DFT results

compound; symmetry; case; method; remark; result
Co (cobalt metal); P6_3/mmc, hexagonal; free-standing [10-10] NW (diameter 0.93 nm), 28-atom repeat unit; RPBE on rescaled PBEsol geometries; -; "maximum atomic magnetic moment 1.90 μB; minimum local magnetic moment (negative if antiparallel to the largest) 1.67 μB; net total of the atom-resolved magnetic moments (28-atom cell) 49.32 μB"
ZrN (zirconium(III) nitride); Fm-3m, cubic; free-standing [110] NW (diameter 0.81 nm), 14 atoms per unit cell, composition Zr7N7; RPBE on rescaled r²SCAN geometries; -; "maximum atomic magnetic moment 0.45 μB; minimum local magnetic moment (negative if antiparallel to the largest) 0.00 μB; net total of the atom-resolved magnetic moments (14-atom cell) 1.08 μB"
RuSi (ruthenium monosilicide); Pm-3m, cubic; free-standing [111] NW (diameter 0.43 nm), 6 atoms per unit cell, composition Ru3Si3; RPBE on rescaled r²SCAN geometries; -; "maximum atomic magnetic moment 0.52 μB; minimum local magnetic moment (negative if antiparallel to the largest) -0.03 μB; net total of the atom-resolved magnetic moments (6-atom cell) 1.47 μB"
TiAl (titanium monoaluminide); P4/mmm, tetragonal; self-supporting film (orientation (111), thickness 0.46 nm), hkl in the 4-atom cell basis, number of atomic layers = 2; PBEsol on rescaled r²SCAN geometries; a lower magnetic state may have been missed; "maximum atomic magnetic moment 0.84 μB; minimum local magnetic moment (negative if antiparallel to the largest) 0.00 μB; net total of the atom-resolved magnetic moments (4-atom cell) 1.68 μB"
NbP (niobium monophosphide); I4_1md, tetragonal; free-standing [110] NW (diameter 0.78 nm), 14 atoms per unit cell, composition Nb7P7; r²SCAN; magnetic here, unlike the bulk, perhaps spuriously; "maximum atomic magnetic moment 0.47 μB; minimum local magnetic moment (negative if antiparallel to the largest) -0.05 μB; net total of the atom-resolved magnetic moments (14-atom cell) 1.38 μB"
Cu (copper); Fm-3m, cubic; self-supporting film (orientation (111), thickness 0.62 nm), slab of 3 atomic layers, ordered O adlayer (9 atoms/nm²) on the top surface; r²SCAN; "magnetic here, unlike the bulk, perhaps spuriously; functionals differ widely on its moments"; "maximum atomic magnetic moment 0.36 μB; minimum local magnetic moment (negative if antiparallel to the largest) 0.00 μB; net total of the atom-resolved magnetic moments (7-atom cell) 0.70 μB"
TiN (titanium(III) nitride); Fm-3m, cubic; free-standing [100] NW (diameter 0.96 nm), 32 atoms per unit cell, composition Ti16N16; r²SCAN; "magnetic here, unlike the bulk, perhaps spuriously; its moments gain little, and may vanish with more k-points"; "maximum atomic magnetic moment 0.26 μB; minimum local magnetic moment (negative if antiparallel to the largest) -0.02 μB; net total of the atom-resolved magnetic moments (32-atom cell) 1.25 μB"
WC; P-6m2; free-standing 0.83 nm diameter [10-10] nanowire, 26 atoms per repeat, as W13C13; PBEsol on rescaled r²SCAN geometries; -; "maximum atomic magnetic moment 0.08 μB; minimum local magnetic moment (negative if antiparallel to the largest) -0.01 μB; net total of the atom-resolved magnetic moments (26-atom cell) 0.25 μB"
Ru (elemental ruthenium); P6_3/mmc, hexagonal; free-standing [0001] NW (diameter 0.99 nm), 24-atom repeat unit; PBEsol on rescaled r²SCAN geometries; functionals differ widely on its moments; "maximum atomic magnetic moment 0.41 μB; minimum local magnetic moment (negative if antiparallel to the largest) -0.41 μB; net total of the atom-resolved magnetic moments (24-atom cell) 0.00 μB"
intermetallic IrAl; Pm-3m, cubic; free-standing [110] NW (diameter 0.49 nm), 6 atoms per unit cell, composition Al3Ir3; PBEsol on rescaled r²SCAN geometries; "functionals differ widely on its moments; its moments gain little, and may vanish with more k-points"; maximum atomic magnetic moment 0.00 μB
Rh; Fm-3m; free-standing 2.2 nm thick (111) film, 10 atomic layers; r²SCAN; "magnetic here, unlike the bulk, perhaps spuriously; functionals differ widely on its moments"; "maximum atomic magnetic moment 0.27 μB; minimum local magnetic moment (negative if antiparallel to the largest) -0.27 μB; net total of the atom-resolved magnetic moments (10-atom cell) 0.00 μB"
Ta; Im-3m; free-standing 0.46 nm diameter [100] nanowire, 3 atoms per repeat; PBEsol on rescaled r²SCAN geometries; functionals differ widely on its moments; maximum atomic magnetic moment 0.00 μB
TiSi2 (titanium disilicide); Fddd, orthorhombic; self-supporting film (orientation (001), thickness 0.64 nm), 3-atomic-layer slab with an ordered overlayer of 5.1 F atoms per nm² adsorbed on its upper surface, axes chosen so that a < b < c; PBEsol on rescaled r²SCAN geometries; functionals differ widely on its moments; maximum atomic magnetic moment 0.00 μB
MoSi2 (moly disilicide); I4/mmm, tetragonal; free-standing [100] NW (diameter 0.46 nm), 4 atoms per unit cell, composition Mo2Si2; RPBE on rescaled r²SCAN geometries; functionals differ widely on its moments; maximum atomic magnetic moment 0.00 μB
CoSi; P213; free-standing 1.1 nm thick (100) film, 20 atomic layers, both faces Co/Si-terminated and cut 0.87 Å above the next Co/Si layer, with 5.2 H atoms/nm² adsorbed in an ordered layer on the top face; r²SCAN; "magnetic here, unlike the bulk, perhaps spuriously; functionals differ widely on its moments"; "maximum atomic magnetic moment 1.15 μB; minimum local magnetic moment (negative if antiparallel to the largest) -0.30 μB; net total of the atom-resolved magnetic moments (21-atom cell) 3.44 μB"
Mo; Im-3m; free-standing 1.1 nm thick (100) film, 7 atomic layers, with 10.1 N atoms/nm² adsorbed in an ordered layer on the top face; PBEsol on rescaled r²SCAN geometries; -; "maximum atomic magnetic moment 0.23 μB; minimum local magnetic moment (negative if antiparallel to the largest) -0.01 μB; net total of the atom-resolved magnetic moments (8-atom cell) 0.25 μB"
TaN (tantalum(III) nitride); P-6m2, hexagonal; free-standing [0001] NW (diameter 0.87 nm), 16 atoms per unit cell, composition Ta8N8; PBEsol on rescaled r²SCAN geometries; -; "maximum atomic magnetic moment 0.24 μB; minimum local magnetic moment (negative if antiparallel to the largest) 0.00 μB; net total of the atom-resolved magnetic moments (16-atom cell) 0.34 μB"
TaP (tantalum monophosphide); I4_1md, tetragonal; self-supporting film (orientation (100), thickness 0.5 nm), 3 monolayers; r²SCAN; magnetic here, unlike the bulk, perhaps spuriously; "maximum atomic magnetic moment 0.37 μB; minimum local magnetic moment (negative if antiparallel to the largest) -0.05 μB; net total of the atom-resolved magnetic moments (12-atom cell) 0.65 μB"
RuAl; Pm-3m; free-standing 1.33 nm diameter [111] nanowire, 54 atoms per repeat, as Al27Ru27; RPBE on rescaled r²SCAN geometries; functionals differ widely on its moments; "maximum atomic magnetic moment 0.06 μB; minimum local magnetic moment (negative if antiparallel to the largest) 0.00 μB; net total of the atom-resolved magnetic moments (54-atom cell) 0.86 μB"
Os (osmium); P6_3/mmc, hexagonal; self-supporting film (orientation (10-10), thickness 1.19 nm), slab of 10 atomic layers cleaved to leave Os 0.79 Å above the underlying plane on each face; PBEsol on rescaled r²SCAN geometries; functionals differ widely on its moments; maximum atomic magnetic moment 0.00 μB
intermetallic Mo3Al; Pm-3n, cubic; free-standing [111] NW (diameter 0.6 nm), 16 atoms per unit cell, composition Al4Mo12; PBEsol on rescaled r²SCAN geometries; "functionals differ widely on its moments; its moments gain little, and may vanish with more k-points"; "maximum atomic magnetic moment 0.07 μB; minimum local magnetic moment (negative if antiparallel to the largest) 0.00 μB; net total of the atom-resolved magnetic moments (16-atom cell) 0.29 μB"
Si (elemental silicon); Fd-3m, cubic; (111) cleavage with F occupying interstitial sites on the fracture plane, F areal density 1.95 nm⁻², i.e. 1 per 4 in-plane primitive cells, uncharged cell, interlayer spacing 2.36 Å at the cut; r²SCAN; -; "largest local moment μ_max for a cleavage gap opened by 0.65 Å without relaxation 0.16 μB; largest local moment μ_max for a cleavage gap opened by 0.9 Å without relaxation 0.19 μB; largest local moment μ_max for a cleavage gap opened by 1.4 Å without relaxation 0.18 μB; largest local moment μ_max for a cleavage gap opened by 2.2 Å without relaxation 0.24 μB; largest site magnetic moment with the two halves moved rigidly far apart 0.26 μB"
Al3Sc (scandium trialuminide); Pm-3m, cubic; free-standing [111] NW (diameter 0.78 nm), 20 atoms per unit cell, composition Al15Sc5; r²SCAN; "magnetic here, unlike the bulk, perhaps spuriously; another spin state competes"; "maximum atomic magnetic moment 0.03 μB; minimum local magnetic moment (negative if antiparallel to the largest) 0.00 μB; net total of the atom-resolved magnetic moments (20-atom cell) 0.07 μB"
MoP (molybdenum monophosphide); P-6m2, hexagonal; self-supporting film (orientation (0001), thickness 1.11 nm), 7 atomic layers thick, Mo-terminated top and bottom, top side covered with 5.5 ordered F adatoms per nm²; PBEsol on rescaled r²SCAN geometries; functionals differ widely on its moments; maximum atomic magnetic moment 0.00 μB